At the r²SCAN level, LiNaRaSe4Sn (I-4, no. 82) (-0.8% biaxial strain in the (001) plane) shows a photon energy at which the absorption coefficient reaches 10 μm⁻¹ of 2.962 eV, a 589 nm reflectivity of 19.08 %, a 589 nm refractive index of 2.551, a 589 nm extinction coefficient of 0.000, a 193 nm refractive index of 1.978 and a 193 nm extinction coefficient of 1.685.
At the SevenNet-0 (machine-learned potential) level, Cu2GaLa (P63/mmc, no. 194) (remark: doubtful: it relaxed to a cell whose proportions differ from the given one's by over 8%) shows an elastic tensor component C44 of 25.15 GPa, a Poisson's ratio (Voigt–Reuss–Hill average) of 0.384, a vL (polycrystal) of 3.786 km s⁻¹, a vt (polycrystal) of 1.643 km s⁻¹ and an elastic-constant Debye temperature TD of 206.2 K.
According to SOGGA, Na2TaBiSe6 (R-3) has a N(E) within ~0.2 eV of EF of 0.617 states/eV per atom.
According to PBEsol, Ti3Ni3PtAs4 (Cm) has a me* of 1.40 m₀.
According to LDA, Cd2MgTe6Zn3 (Pmm2, no. 25) has a hole effective mass (harmonic mean over directions) of 0.201 m₀.
At the HSE06 level, AlGaO8PtTl6 (F-43m, no. 216) (remark: doubtful) shows a me* of 0.18 m₀.
At the SCAN+rVV10 level, MoTiSe4 (C2/m) (remark: doubtful: it includes the strain energy of another functional's geometry) shows a ΔHf of -0.8 eV atom⁻¹.
According to PBEsol, CoGa5Y (P4/mmm, no. 123) has a N(E) within ~0.2 eV of EF of 0.270 states/eV per atom.